| Crystal | Space group | System | Functional | Result |
|---|---|---|---|---|
| Nb2AlC MAX phase | P63/mmc | - | DFT (PBEsol) | electronic density of states near the Fermi level (within about 0.2 eV) 0.409 states/eV per atom |
| NiCu3 | R-3m | -2% biaxial strain in the (0001) plane | DFT (PBEsol) | electronic density of states near the Fermi level (within about 0.2 eV) 0.491 states/eV per atom; avg. Fermi velocity vF 5.644 10⁵ m/s; strain energy Es 10.86 meV atom⁻¹; average of the two in-plane principal stresses (tension taken as positive) -8.165 GPa |
| BaSrTi2O6 | Pm | -0.8% biaxial strain in the (100) plane | DFT (PBEsol) | strain energy Es 1.109 meV atom⁻¹; average of the two in-plane principal stresses (tension taken as positive) -1.544 GPa |
| Ga2NBr | P-6m2 | - | rVV10 | electron band mass 0.82 m_e |
| LaYSc₂O₆ | P4/mmm, no. 123 | - | DFT (PBE) | directionally averaged hole effective mass (harmonic mean) 0.714 m_e |
| PbTiN2 | R-3m | at 6 GPa | DFT (PBE) | unit-cell edge length a 3.157 angstrom; unit-cell parameter c 17.77 angstrom; ρ 9.191 g/cc; avg. NN distance rNN 2.242 angstrom; shortest Pb nearest-neighbour distance 2.628 angstrom; distance from Pb to its farthest first-shell neighbor 2.628 angstrom |
| SnSi5C4Ge2 | P3m1 | -1.5% biaxial strain in the (10-10) plane | PBE+D3(BJ) | electronic density of states near the Fermi level (within about 0.4 eV) 0.144 states/eV per atom |
| Ni₅Zn₂Al₃ | P4/mmm, no. 123 | - | WC | electronic density of states near the Fermi level (within about 0.2 eV) 0.511 states/eV per atom |